First-principles data

CrSi2-type tantalum digermanide(0001), 9.0 Å film by BLYP → work function φ 4.0 eV
monoclinic ZrTiTe₄ in P2/m, #10, freestanding sheet, 3 layers by LDA → work function φ 5.2 eV
2H-elemental silver(0001), 4.7 Å film by MS2 (remark: doubtful: the k-mesh, or the interpolation on it, may be too coarse) → work function φ 4.7 eV; vs expt.: Ag (Fm-3m): work function 4.74 eV
orthorhombic WMo₂(001) in Fmmm, #69, 13.3 Å film by r2SCAN → work function φ 4.6 eV